With r2SCAN+rVV10 on rescaled rev-vdW-DF2 geometries, we obtain for Mo_Cu in Cu(100) (site depth 1.8 Å) (remark: the same calculation in rev-vdW-DF2 missed its lab check on pure metals) a substitution energy (Mo taken from solid Mo, Cu returned to solid Cu) of 1.88 eV and a segregation energy (from the like site 5.4 Å deep, negative if this site is favored) of 0.02 eV. Calculations on gaseous Ta(NEtMe)3 (name: tris(ethylmethylamido)tantalum) with PBE0-D3(BJ)//ωB97X-D3(BJ) yield an electronic energy of the triplet relative to the singlet of 0.06 eV. With rev-vdW-DF2//r2SCAN+rVV10, we obtain for the reaction O-H* + SiMe3(NMe2) → O-SiMe3* + HNMe2 (first ligand exchange) on hydroxylated (111) surface of MgO with 13.1 bridging OH nm⁻² (0.91 nm² supercell) (remark: not checked against measurements; other bonds change too) a reaction energy (from the separated reactants to the separated products) of -0.71 eV, a reaction energy (from the separated reactants to the adsorbed products, before desorption) of -1.19 eV and a desorption energy of the gaseous product of 0.48 eV. With r2SCAN + T-matrix and Boltzmann transport, we obtain for a substitutional Rh impurity at the C site ($\mathrm{Rh_{C}}$) in 3C-SiC (F-43m, no. 216) (q = +1, defect density 1×10²⁰ cm⁻³, without phonon-carrier scattering) (remark: this method missed its lab check on dopants that give free carriers; the defect's scattering is probably a little low; may not be converged in the phonon mesh) a lattice thermal conductivity at 300 K (free paths limited by boundaries to 20 nm) of 29.6 W/(m K), a lattice thermal conductivity at 300 K (free paths limited by boundaries to 100 nm) of 66.2 W/(m K) and a lattice thermal conductivity at 300 K (free paths limited by boundaries to 1000 nm) of 112 W/(m K).